Computed values

At the DFT-r2SCAN level, the (110) surface of V2MoCr in P4/mmm (4.2 Å film) shows a mean distance to the closest neighbouring atom of 2.348 angstrom, a distance between the top and bottom atomic planes of the slab of 2.132 angstrom and a shortest interatomic distance of 2.291 angstrom.
According to DFT-PBEsol, the (100) surface of SrCo2Ga2 in P4/nmm (4.2 Å film) has a mean distance to the closest neighbouring atom of 2.446 angstrom, a distance between the top and bottom atomic planes of the slab of 2.974 angstrom and a shortest interatomic distance of 2.288 angstrom.
According to r²SCAN+D3(BJ), a two-dimensional crystal of CuAsSe2 in Pnma (1L) has a mean distance to the closest neighbouring atom of 2.344 angstrom, a thickness between the outermost atoms of 5.176 angstrom, a cell parameter a of 3.762 angstrom and a lattice parameter b of 6.239 angstrom.
According to DFT-r2SCAN, a (11-20)-oriented surface of Sn4CuCo in R-3m (6.6-Å-thick slab) has a mean distance to the closest neighbouring atom of 2.617 angstrom, a distance between the top and bottom atomic planes of the slab of 4.614 angstrom and a shortest interatomic distance of 2.531 angstrom.
At the DFT-PBEsol level, a (001)-oriented surface of Cu6Ni in C2/m (7.5-Å-thick slab) shows a mean distance to the closest neighbouring atom of 2.461 angstrom, a distance between the top and bottom atomic planes of the slab of 6.244 angstrom and a shortest interatomic distance of 2.449 angstrom.
According to DFT-PBEsol, a (110)-oriented surface of lautite (CuAsS) (3.6-Å-thick slab) has a mean distance to the closest neighbouring atom of 2.168 angstrom, a distance between the top and bottom atomic planes of the slab of 2.963 angstrom and a shortest interatomic distance of 2.131 angstrom.
At the DFT-PBEsol level, a (001) film of SrCo4Ge6 (about 8 Å thick (on the ordered crystal's own axes), with Sn for the outermost Ge) shows a mean distance to the closest neighbouring atom of 2.417 angstrom, a thickness between the outermost atoms of 8.562 angstrom and a separation between a replacement atom and the closest atom in the rest of the thin film of 2.623 angstrom.
According to DFT-r2SCAN, a (11-20)-oriented surface of Al2Pd4TiHf in P-6m2 (8.4-Å-thick slab) has a mean distance to the closest neighbouring atom of 2.555 angstrom, a distance between the top and bottom atomic planes of the slab of 6.366 angstrom and a shortest interatomic distance of 2.474 angstrom.